First-principles data

According to PBEsol, a two-dimensional crystal of Sb2 Se1 Te2 (-3% in-plane biaxial strain) (remark: doubtful) has an ionization potential of 5.10 eV.

According to PBEsol, a two-dimensional crystal of bismuth tellurochloride (BiTeCl) (uniaxial ε = +1.6% along the shortest lattice translation) (remark: doubtful) has an ionization potential of 5.90 eV.